Calculated properties

Q: What does PBEsol give for Co8Ru (space group I4/mmm) (remark: doubtful: two programs disagree under PBEsol)?
A: The magnetic moment is 1.40 Bohr magnetons per atom.

Task: estimate the r²SCAN result for MgPt5Pd2 (space group I4/mmm).
Answer: volume 15.1 Å³/atom

Q: What does SevenNet-l3i5 (machine-learned potential) give for TaTiO4 (space group P2/c, No. 13) (remark: without LO-TO splitting)?
A: The highest phonon wavenumber at q = 0 (without LO–TO splitting) is 686 1/cm.

Q: What does MACE-MPA-0 (machine-learned potential) give for Ru7V (space group Fm-3m, No. 225)?
A: The bulk modulus is 299 GPa.

Task: estimate the mBEEF result for PtSnVSe6 (space group Cm, No. 8) (spins ferromagnetic).
Answer: D(E) averaged from about 0.4 eV below to about 0.4 eV above E_F 0.433 states/eV per atom, spin polarization near the Fermi level 39.06 % and largest on-site spin moment 1.804 μ_B

Task: estimate the PBEsol result for LaBaPSe (space group R3m, No. 160).
Answer: directionally averaged hole effective mass (harmonic mean) 0.528 mₑ, isotropic shear modulus μ (Hill approximation) 31.83 GPa, VRH-averaged elastic modulus E 80.14 GPa, elastic stiffness constant C11 96.06 GPa and elastic stiffness constant C12 30.22 GPa

Task: estimate the PBEsol result for SnCo7 (space group Fm-3m, No. 225).
Answer: D(E) averaged from about 0.2 eV below to about 0.2 eV above E_F 1.343 states/eV per atom, spin polarization near the Fermi level -70.70 % and largest on-site spin moment 1.797 μ_B

Task: estimate the PBEsol result for ZnNi6Sc (space group P-6m2, No. 187).
Answer: calculated E_gap 0.00 eV